DFT results

Formula; System; Method; Remark; Rice-Wang change in the work of separation per solute atom (negative if embrittling) (solute at its most stable site on either fracture surface) [eV]; Change in the work of separation per area (solute at its most stable site on either fracture surface) [J/m²]
indium at the Σ5 (310)[001] symmetric tilt grain boundary in fcc copper; areal solute density 1/0.81 nm⁻²; r²SCAN; only its sign was checked against measurements; -0.28; -0.06
Al segregated to the Σ3(110) twist grain boundary of bcc Mo; areal solute density 1/0.84 nm⁻²; r²SCAN; only its sign was checked against measurements; -0.80; -0.15